Si-C bond oxidation in Si(OH)2F-CH3 (cluster model of a low-k organosilicate) by peracetic acid, aqueous phase (with 3 extra water molecules treated explicitly, 1 mol L⁻¹ etchant, oxidation via a multistep mechanism) was studied in PBE0-D3(BJ)/SMD//B3LYP-D4 (remark: this method missed its lab check; in ωB97M-V/SMD it lies below a neighboring minimum, so is no barrier from that side), where its Gibbs energy of the first transition state relative to the separated reactants (Si-O forms and H transfer, 25 °C) equals 62.1 kJ/mol. the oxidation of the In–P bond in the InP cluster model In(OH)2(H2O)-PH2 by Cl2 in aqueous solution (with 3 extra water molecules treated explicitly, 1 mol L⁻¹ etchant, oxidation via a multistep mechanism) was studied in r²SCAN-D4/SMD//B3LYP-D4 (remark: this method missed its lab check; no saddle was found, so a constrained structure stands in for it; includes the metal's uptake of water; the metal may hold too few waters), where its Gibbs energy of the first transition state relative to the separated reactants (P-Cl forms and Cl-Cl breaks, 25 °C) equals 1.6 kJ/mol. Within ωB97M-V/C-PCM//B3LYP-D4, Cl⁻-induced Zr–O bond scission in the ZrO2 model cluster Zr(OH)3-OZr(OH)3 in water (1 M etchant, 3 more waters treated explicitly, bond from the metal to the incoming group forms first) (remark: this method missed its lab check; includes the metal's uptake of water; the metal may hold too few waters; forms with a further bridge, which can be much lower, were left out) is found to have a Gibbs energy of the first transition state relative to the separated reactants (Zr-Cl forms, 25 °C) of -92.9 kJ/mol. the aqueous cleavage of the Si-Ge bond of SiH2(GeH3)-GeH3 (a cluster model of SiGe) by water (6 further explicit waters, in pure water, associative path) was studied in LC-ωPBE-D3(BJ)/SMD//B3LYP-D4 (remark: this method missed its lab check; in ωB97M-V/SMD it lies below a neighboring minimum, so is no barrier from that side), where its Gibbs energy of the first transition state relative to the separated reactants (Si-O forms and 2 H transfers, 25 °C) equals 96.9 kJ/mol and its Gibbs energy of the third transition state relative to the separated reactants (2 H transfers, 25 °C) equals 98.6 kJ/mol. the aqueous cleavage of the Si-Si bond of Si(SiH3)2F-SiH3 (a cluster model of silicon) by acid hydrolysis with H3O⁺ (3 further explicit waters, etchant at 1 mol/L, associative path) was studied in PBE0-D3(BJ)/SMD//B3LYP-D4 (remark: this method missed its lab check; no saddle was found, so a constrained structure stands in for it; probably too high, as the hydronium must stay beside the bond), where its Gibbs energy of the first transition state relative to the separated reactants (Si-O forms, 25 °C) equals 114.3 kJ/mol. Within LC-ωPBE-D3(BJ)/SMD//B3LYP-D4, the aqueous cleavage of the Ge-O bond of Ge(GeH3)2(OH)-OGeH3 (a cluster model of germanium's native oxide) by H2O2 (keeping its O-O bond) (3 further explicit waters, etchant at 1 mol/L, associative path) (remark: this method missed its lab check; in ωB97M-V/SMD it lies below a neighboring minimum, so is no barrier from that side) is found to have a Gibbs energy of the first transition state relative to the separated reactants (Ge-O forms and 2 H transfers, 25 °C) of 89.4 kJ/mol and a Gibbs energy of the second transition state relative to the separated reactants (H transfer, 25 °C) of 90.8 kJ/mol. Si-Si bond cleavage in Si(SiH3)F2-SiH3 (a cluster model of silicon) by F⁻ in aqueous solution (4 extra explicit H2O, [etchant] = 1 M, associative pathway) was studied in LC-ωPBE-D3(BJ)/SMD//B3LYP-D4 (remark: this method missed its lab check; no saddle was found, so a constrained structure stands in for it), where its Gibbs energy of the first transition state relative to the separated reactants (Si-F forms, 25 °C) equals 28.7 kJ/mol and its Gibbs energy of the second transition state relative to the separated reactants (Si-Si breaks, 25 °C) equals 69.5 kJ/mol. the aqueous cleavage of the Si-Si bond of SiF3-SiH2BH3⁻ (a cluster model of boron-doped silicon) by F⁻ (3 extra explicit H2O, [etchant] = 1 M, associative pathway) was studied in ωB97M-V/SMD//B3LYP-D4 (remark: this method missed its lab check; no saddle was found, so a constrained structure stands in for it; in ωB97M-V/SMD it lies below a neighboring minimum, so is no barrier from that side; continuum solvation is poor at so high a charge), where its Gibbs energy of the first transition state relative to the separated reactants (Si-F forms, 25 °C) equals 39.3 kJ/mol. the aqueous cleavage of the Ti-N bond of Ti(OH)3-NHTi(OH)3 (a cluster model of the oxidised surface of a nitride of Ti) by HBr (3 further explicit waters, etchant at 1 mol/L, its parts already together, a path on which the metal first binds the new group) was studied in r²SCAN-D4/SMD//B3LYP-D4 (remark: this method missed its lab check; includes the metal's uptake of water; the metal may hold too few waters; forms with a further bridge, which can be much lower, were left out), where its Gibbs energy of the first transition state relative to the separated reactants (Ti-Br forms, 25 °C) equals -42.3 kJ/mol, its Gibbs energy of the intermediate relative to the separated reactants (with the bond whole and a new group other than water on the metal, 25 °C) equals -48.1 kJ/mol and its Gibbs energy of the product complex relative to the separated reactants (25 °C) equals -103.5 kJ/mol. water attack that cleaves the Ge–N bond of the oxidized germanium nitride surface model GeF3-NHGe(OH)3 in an aqueous medium (3 additional explicit water molecules, pure water, associative mechanism) was studied in r²SCAN-D4/SMD//B3LYP-D4 (remark: this method missed its lab check; no saddle was found, so a constrained structure stands in for it), where its Gibbs energy of the first transition state relative to the separated reactants (Ge-O forms, 25 °C) equals 10.1 kJ/mol. Within ωB97M-V/SMD//B3LYP-D4, the aqueous cleavage of the Si-C bond of SiF3-C≡CH (a cluster model of a low-k film, as made or after a plasma) by water (3 additional explicit water molecules, pure water, associative mechanism) (remark: this method missed its lab check; no saddle was found, so a constrained structure stands in for it; in ωB97M-V/SMD it lies below a neighboring minimum, so is no barrier from that side) is found to have a Gibbs energy of the first transition state relative to the separated reactants (Si-O forms, 25 °C) of 17.9 kJ/mol. Within LC-ωPBE-D3(BJ)/SMD//B3LYP-D4, the aqueous cleavage of the Si-O bond of SiH3-OH by water (3 further explicit waters, in pure water, associative path) (remark: this method missed its lab check; in ωB97M-V/SMD it lies below a neighboring minimum, so is no barrier from that side) is found to have a Gibbs energy of the first transition state relative to the separated reactants (Si-O forms and 2 H transfers, 25 °C) of 88.8 kJ/mol and a Gibbs energy of the second transition state relative to the separated reactants (Si-O breaks and 2 H transfers, 25 °C) of 88.2 kJ/mol. the oxidative reaction of H2O2 with the Si–H bond of Si(GeH3)(SiH3)2–H (a molecular model of SiGe) in aqueous medium (with 3 extra water molecules treated explicitly, 1 mol L⁻¹ etchant, oxidation via a multistep mechanism) was studied in ωB97M-V/C-PCM//B3LYP-D4 (remark: this method missed its lab check; in ωB97M-V/SMD it lies below a neighboring minimum, so is no barrier from that side), where its Gibbs energy of the first transition state relative to the separated reactants (Si-O forms and 2 H transfers, 25 °C) equals 108.6 kJ/mol. the aqueous cleavage of the Si-Sb bond of SiF3-SbH2 (a cluster model of antimony-doped silicon) by F⁻ (3 extra explicit H2O, [etchant] = 1 M, associative pathway) was studied in PBE0-D3(BJ)/SMD//B3LYP-D4 (remark: this method missed its lab check; no saddle was found, so a constrained structure stands in for it), where its Gibbs energy of the first transition state relative to the separated reactants (Si-F forms, 25 °C) equals 36.0 kJ/mol. Within ωB97M-V/C-PCM//B3LYP-D4, Ge-H scission by NH2O⁻ (aq., GeH2(SiH3)-H cluster for SiGe) (3 extra explicit H2O, [etchant] = 1 M, associative pathway) (remark: this method missed its lab check; in ωB97M-V/SMD it lies below a neighboring minimum, so is no barrier from that side) is found to have a Gibbs energy of the first transition state relative to the separated reactants (Ge-O forms, 25 °C) of 88.1 kJ/mol. Within ωB97M-V/SMD//B3LYP-D4, hydrolysis of the Si–O bond in the SiGe cluster model Si(GeH3)3-OH by H2O in aqueous solution (3 additional explicit water molecules, pure water, associative mechanism) (remark: this method missed its lab check; in ωB97M-V/SMD it lies below a neighboring minimum, so is no barrier from that side; the vibrations don't confirm a saddle) is found to have a Gibbs energy of the first transition state relative to the separated reactants (Si-O forms and H transfer, 25 °C) of 83.8 kJ/mol.